Calculated properties

* 5-layer stack of BN in Ab Ca Ac Ba Ab stacking, stacking sequence read from the bottom up, capital letters denote anions: DFT (LDA) (remark: not checked against measurements) valence band maximum relative to the vacuum above -6.134 eV, conduction band minimum relative to the vacuum above -2.156 eV
* 5-layer stack of WS2 in AbA CaC AcA CaC AcA stacking, stacking sequence read from the bottom up, capital letters denote anions: optB86b-vdW (remark: not checked against measurements) valence band maximum relative to the vacuum above -5.338 eV, conduction band minimum relative to the vacuum above -4.244 eV